Calculated properties

We ran HSE06 ΔSCF on r2SCAN+rVV10 geometries on an N atom (bonded to 3 H, and to Ti of the surface) of intact adsorbed NH3 on surface-hydroxylated anatase TiO₂(001) (4.7 OH_t/nm²) (surface concentration Γ = 0.78 nm⁻²) (remark: not checked against measurements; the real surface's full reconstruction is left out; at best metastable, as a reacted form is lower) and found that its shift in N 1s core ionisation energy relative to nitrogen attached to 3 H in NH₃ gas is 0.47 eV.

We ran PBEsol ΔSCF on r2SCAN geometries on an N atom (bonded to 6 Ti at 2.06 to 2.13 Å; 3.5 Å from the defect's centre; 2.1 Å into the electrode from the electrode's outer plane) at interstitial H (3.2 Å into the electrode from the electrode's outer plane) in a stack of TiN(001)/a-HfO₂/TiN(001) stack (remark: atoms' shifts narrowly missed their lab check; one small model of the interface; the stack has a lower, rebuilt form) and found that its N 1s binding energy shift with respect to the same atom without the defect is -0.06 eV, its initial-state component of the N 1s CLS vs. the same atom in the defect-free cell is -0.04 eV and its final-state term of ΔE_B(N 1s) relative to the same atom in the defect-free model is -0.02 eV.

When an N atom (bonded to 1 H at 1.00 Å and 3 Ga at 1.96 Å; bonded to the added H; 1.4 Å into the GaN from the interface at the Ga face (0001) of GaN) at interstitial H (charge +1; 2.4 Å into the GaN from the interface at the Ga face (0001) of GaN) in a stack of fully strained Al₀.₂₅Ga₀.₇₅N on (0001) GaN is calculated with r2SCAN ΔSCF on HSE06 geometries (remark: atoms' shifts narrowly missed their lab check; one small model of the interface; the alloy is an ordered stand-in), the E_B(N 1s) − ⟨E_B⟩(N 1s inside defect-free GaN) is 1.31 eV.

We ran HSE06 ΔSCF on r2SCAN+rVV10 geometries on an N atom (in H5N2Si; bonded to H, N and Si; accepting an H bond from N) of the adsorbed product of the step N-SiH2Cl* + N2H4 → N-SiH2(NHNH2)* + HCl (earlier: SiH2Cl2 binds at N-H and loses Cl as HCl) on β-Si3N4(0001) with 6.0 NH2 and 6.0 NH per nm² (coverage 0.67 per nm²) (remark: not checked against measurements; the product may have lower forms) and found that its BE(N 1s) − BE(N 1s, N bonded to 2 H and N in N₂H₄ gas) is -2.48 eV.

When an N atom (in H3N2Ni; bonded to 2 H, N and Ni) of the adsorbed product of the step O-Ni(acac)* + N2H4 → O-Ni(NHNH2)* + Hacac (earlier: Ni(acac)2 binds at O-H and loses acac as Hacac) on α-cristobalite SiO2(101) with 4.9 single silanols per nm² (coverage 0.61 per nm²) is calculated with HSE06 ΔSCF on r2SCAN+rVV10 geometries (remark: not checked against measurements; the product may have lower forms), the BE(N 1s) − BE(N 1s, N bonded to 2 H and N in N₂H₄ gas) is 1.91 eV.

When an N atom (bonded to 5 Ta at 2.02 to 2.46 Å; 3.5 Å from the defect's centre; in the electrode's outer plane) at Al on Hf's site (3.2 Å into the monoclinic HfO2(001) from the electrode's outer plane) in a stack of TaN(001)/monoclinic HfO₂(001)/TaN(001) is calculated with r2SCAN ΔSCF (remark: atoms' shifts narrowly missed their lab check; one small model of the interface; the stack has a lower, rebuilt form; includes a wider rearrangement of the stack; atoms move off their sites), the N 1s binding energy shift with respect to the same atom without the defect is -0.49 eV.

We ran PBEsol ΔSCF on HSE06 geometries on an N atom (bonded to 4 Si at 1.75 to 1.93 Å; 2.1 Å from the defect's centre; 4.2 Å into the amorphous Si3N4 from the interface at the N face (000-1) of Al0.25Ga0.75N) at an N vacancy (charge +1; 4.0 Å into the amorphous Si3N4 from the interface at the N face (000-1) of Al0.25Ga0.75N) in a stack of Si3N4 on the polar faces of Al0.25Ga0.75N (remark: atoms' shifts narrowly missed their lab check; one small model of the interface) and found that its N 1s binding energy shift with respect to the same atom without the defect is 1.75 eV, its initial-state component of the N 1s CLS vs. the same atom in the defect-free cell is 2.09 eV and its final-state term of ΔE_B(N 1s) relative to the same atom in the defect-free model is -0.34 eV.

When an N atom (in C12H29N3Ta; bonded to 2 C and Ta) of the adsorbed product of the step O-H* + Ta(NtBu)(NEt2)3 → O-Ta(NtBu)(NEt2)2* + HNEt2 on hydroxylated monoclinic ZrO2(001), with 7.5 bridging OH per nm² (coverage 0.93 per nm²) is calculated with PBEsol ΔSCF on r2SCAN+rVV10 geometries (remark: not checked against measurements; the product may have lower forms), the ΔBE N 1s (ref. N bonded to 2 C and Ta in gaseous Ta(NtBu)(NEt2)3) is -0.40 eV.

When an N atom (in NH2; bonded to 2 H, and to 2 Cu of the surface; one of 2 alike) of the adsorbed product of the step N2H4 → NH2* + NH2* (N2H4 dissociates at its N-N bond) on bare Cu(100) (coverage 0.99 per nm²) is calculated with RPBE ΔSCF on r2SCAN+rVV10 geometries (remark: not checked against measurements; the product may have lower forms), the work-function-corrected N 1s BE shift (adsorbate-free surface Φ added) relative to N bonded to 2 H and N in gas-phase N₂H₄ is -3.89 eV.

We ran HSE06 ΔSCF on an N atom (bonded to 3 Si at 1.65 to 1.78 Å; 2.8 Å from the defect's centre; 3.7 Å into the amorphous Si3N4 from the other interface) at an N vacancy (charge +1; 4.3 Å into the amorphous Si3N4 from the interface) in a stack of Si₃N₄ on (001)-oriented Si (remark: atoms' shifts narrowly missed their lab check; one small model of the interface) and found that its N 1s binding energy shift with respect to the same atom without the defect is 1.42 eV.

We ran PBEsol ΔSCF on r2SCAN geometries on N on O's site next to a vacancy of O in rhombohedral LaAlO3 [R-3c] (charge +1, atom: N with 2 Al at 1.86 to 1.95 Å and 4 La at 2.56 to 2.75 Å, part of the defect) (remark: such values missed their lab check) and found that its N 1s BE shift referenced to the nitrogen-on-oxygen defect with charge -1 is 0.56 eV.

When an N atom (bonded to 2 C and Hf, and to Ta of the surface; one of 3 alike) of intact adsorbed HfCp(NMe2)3 on bare cubic TaN(100), distorted (coverage 0.65 per nm²) is calculated with RPBE ΔSCF on r2SCAN+rVV10 geometries (remark: not checked against measurements; the thin slab distorts; the surface is metastable, as it has a lower form; the slab is probably too thin, so it may be 0.4 eV off; a bond of the surface opens), the core-level N 1s binding-energy shift (relative to N bonded to 2 C and Hf in gaseous HfCp(NMe2)3, a mean over 3 such atoms, after adding the adsorbate-free surface's work function) is -0.66 eV.

When an N atom (in C8H24N4Ta; bonded to 2 C and Ta; one of 2 alike) of reacted Ta(NMe2)5 (split into C8H24N4Ta (on Al and N) and C2H6N (on Al)) on bare AlN(101̄0) surface (surface concentration Γ = 0.59 nm⁻²) is calculated with r2SCAN ΔSCF on r2SCAN+rVV10 geometries (remark: not checked against measurements; other products may be lower), the core-level N 1s binding-energy shift relative to N bonded to 2 C and Ta in gaseous Ta(NMe2)5, a mean over 5 such atoms is 1.52 eV, the initial-state N 1s chemical shift relative to N bonded to 2 C and Ta in gaseous PDMAT, averaged over 5 such sites is 2.65 eV and the final-state (screening) part of the N 1s shift relative to N bonded to 2 C and Ta in gaseous Ta(NMe2)5, a mean over 5 such atoms is -1.13 eV.

We ran PBEsol ΔSCF on r2SCAN+rVV10 geometries on an N atom (bonded to 2 C and Zr; one of 2 alike) of intact adsorbed Zr(NMe2)4 on bare NiSi(010), in the setting Pnma, whose b is the shortest axis (coverage 0.44 per nm²) (remark: not checked against measurements; the thin slab distorts; the surface is metastable, as it has a lower form; partly dissociated, with a bond stretched by over 18%) and found that its N 1s binding energy plus the adsorbate-free surface's work function, minus the 1s binding energy of N bonded to 2 C and Zr in gas-phase Zr(NMe2)4 is -0.12 eV.

When an N atom (bonded to 1 Si at 1.89 Å and 3 Ga at 1.95 to 2.00 Å; bonded to the added Si; 1.3 Å into the GaN from the interface at the Ga face (0001) of GaN) at a Ga dangling bond (backed by three N) with Si in place of the Ga (charge 0; 0.6 Å into the GaN from the interface at the Ga face (0001) of GaN) in a stack of SiO2 on the polar faces of GaN is calculated with PBEsol ΔSCF on HSE06 geometries (remark: atoms' shifts narrowly missed their lab check; one small model of the interface), the E_B(N 1s) − ⟨E_B⟩(N 1s inside defect-free GaN) is -0.23 eV, the initial-state term of the N 1s XPS chemical shift, measured from the mean peak position within the GaN layer of the defect-free model is -0.19 eV and the core-hole relaxation part of the N 1s chemical shift with respect to the mean line inside the defect-free GaN is -0.04 eV.

When an N atom (bonded to H and 2 C, and to Ga of the surface; donating an H bond to N) of intact adsorbed HNMe2 on bare GaN(10-10) (coverage 1.01 per nm²) is calculated with HSE06 ΔSCF on r2SCAN+rVV10 geometries (remark: not checked against measurements), the N 1s core-level shift with respect to N with H and 2 C neighbors in free HNMe2 is 0.48 eV.

When an N atom (in C8H24N4Ta; bonded to 2 C and Ta; N-C 1.45 to 1.46 Å, N-Ta 2.04 Å) of the adsorbed product of the step Ta(NMe2)5 → Ta(NMe2)4* + NMe2* on bare (100)-oriented germanium surface with asymmetric dimers in a primitive (2×2) pattern (surface concentration Γ = 0.78 nm⁻²) is calculated with PBEsol ΔSCF on r2SCAN+rVV10 geometries (remark: not checked against measurements; the product may have lower forms), the core-level N 1s binding-energy shift relative to N bonded to 2 C and Ta in gaseous Ta(NMe2)5, a mean over 5 such atoms is 0.32 eV.

When an N atom (bonded to H and 2 C) of gaseous ethylmethylamine (HNEtMe) (isolated molecule) is calculated with all-electron r2SCAN ΔSCF on r2SCAN+rVV10 geometries, the shift in N 1s core ionisation energy relative to nitrogen attached to 3 H in NH₃ gas is -0.87 eV.

We ran PBEsol ΔSCF on r2SCAN+rVV10 geometries on an N atom (bonded to C and Ta; accepting an H bond from O) of intact adsorbed Ta(NtBu)(NEt2)3 on amorphous Al2O3 with 7.2 OH per nm² (coverage 0.45 per nm²) (remark: not checked against measurements; one small patch, and a learned potential made the glass; the surface is metastable, as it has a lower form; at best metastable, as a reacted form is lower) and found that its core-level N 1s binding-energy shift (relative to N bonded to C and Ta in gaseous Ta(NtBu)(NEt2)3) is -0.52 eV.

We ran PBEsol ΔSCF on r2SCAN+rVV10 geometries on an N atom (in H3N2; bonded to H and N, and to Ti of the surface) of the adsorbed product of the step N2H4 → NHNH2* + H* (N2H4 dissociates at a bond to H) on bare TiN(100) (coverage 0.86 per nm²) (remark: not checked against measurements; the program warned about the relaxation's electronic state; the product may have lower forms) and found that its work-function-corrected N 1s BE shift (adsorbate-free surface Φ added) relative to N bonded to 2 H and N in gas-phase N₂H₄ is -4.84 eV.

When an N atom (bonded to 2 Al at 1.90 to 1.91 Å and 2 Ga at 1.95 to 1.97 Å; 3.2 Å from the defect's centre; 4.1 Å into the Al0.25Ga0.75N from the interface at the Ga face (0001) of Al0.25Ga0.75N) at an N vacancy (charge +1; 4.0 Å into the Al0.25Ga0.75N from the interface at the Ga face (0001) of Al0.25Ga0.75N) in a stack of Al₂O₃ on (0001)-oriented Al₀.₂₅Ga₀.₇₅N is calculated with r2SCAN ΔSCF on HSE06 geometries (remark: atoms' shifts narrowly missed their lab check; one small model of the interface; the glass has partly ordered), the N 1s binding energy shift with respect to the same atom without the defect is 0.33 eV.

We ran r2SCAN ΔSCF on r2SCAN+rVV10 geometries on an N atom (bonded to 2 C and Ta) of intact adsorbed Ta(NtBu)(NEt2)3 on bare Ru(0001) (coverage 0.63 per nm²) (remark: not checked against measurements) and found that its core-level N 1s binding-energy shift (relative to N bonded to 2 C and Ta in gaseous Ta(NtBu)(NEt2)3, after adding the adsorbate-free surface's work function) is -0.06 eV, its initial-state part of the N 1s shift (relative to N bonded to 2 C and Ta in gaseous Ta(NtBu)(NEt2)3, after adding the adsorbate-free surface's work function) is 1.58 eV and its final-state (screening) part of the N 1s shift (relative to N bonded to 2 C and Ta in gaseous Ta(NtBu)(NEt2)3, after adding the adsorbate-free surface's work function) is -1.64 eV.

When an N atom (in C6H17HfN2O; bonded to 2 C and Hf; one of 2 alike) of the adsorbed product of the step O-Hf(NEtMe)3* + H2O → O-Hf(NEtMe)2(OH)* + HNEtMe (earlier: Hf(NEtMe)4 binds at O-H and loses NEtMe as HNEtMe) on a-HfO₂ with OH coverage of 6.7 nm⁻² (surface concentration Γ = 0.84 nm⁻²) is calculated with PBEsol ΔSCF on r2SCAN+rVV10 geometries (remark: not checked against measurements; one small patch, and a learned potential made the glass; the product may have lower forms), the N 1s core-level shift relative to N bonded to 2 C and one Hf in gas-phase Hf(NEtMe)4 is -1.09 eV.

When a N-site vacancy in disilicon dinitride oxide [No. 36] (charge +3, atom: N with 4 Si at 1.79 to 2.04 Å, 4.5 Å from the defect) is calculated with HSE06 ΔSCF on r2SCAN geometries (remark: such values missed their lab check; metastable, as the same atoms form a lower defect; a lower, rearranged state exists), the N 1s core-level binding energy shift from the defect-free crystal is 2.68 eV.